First-principles data

| formula | system | functional | remark | result |
|---|---|---|---|---|
| Al on N's site in a stack of amorphous ZrO2 between TiN(001) electrodes with 5.2 more O per nm² | 1.8 Å off the electrode's outermost plane at interface 1, site: 5 Ti, 8.6×10¹³ per cm² | r²SCAN | one site in one model; the defect moves or rebonds away from this site; includes another atom's leaving its site; includes a wider rearrangement of the stack; not checked against measurements | formation energy at the electrode's Fermi level (against fcc Al and N2 molecules) -1.08 eV |
| O_i in an m-HfO2(010) stack between TiN(001) electrodes with 3.7 O/nm² in excess | monoclinic HfO2 side of interface 1, 6.9 Å from the outer electrode plane, sheet density 9.4×10¹³ cm⁻² | HSE | one site in one model; the defect moves or rebonds away from this site; a lone defect's would differ; only one void was searched; not checked against measurements | formation energy at the metal gate Fermi level, chemical potential from O2 molecules -0.75 eV |
| interstitial O in a stack of amorphous Al2O3 sandwiched between TiN(001) electrodes | at a depth of 2.1 Å into the electrode from interface 1, 8.6×10¹³ cm⁻² | r²SCAN | one site in one model; the defect moves or rebonds away from this site; includes a wider rearrangement of the stack; not checked against measurements | formation energy at the metal gate Fermi level, chemical potential from O2 molecules -0.37 eV |